{"compound": "InGaZnO4 in a low-density amorphous state at 5.53 g/cm³", "system": "O atom (bonded to 3 In, 1 Ga and 1 Zn; to 2 In, 1 Ga and 1 Zn without the defect; 3.81 Å from the defect) at interstitial H (charge +1; as a hydroxyl; nearest metals Zn at 2.3 Å, Ga at 2.5 Å, In at 2.6 Å, Zn at 2.8 Å and In at 2.9 Å)", "method": "HSE06 on r2SCAN geometries", "remark": "such values missed their lab check; a learned potential made the glass", "electric quadrupole coupling constant C_Q of the O-17 nucleus [MHz]": -2.01}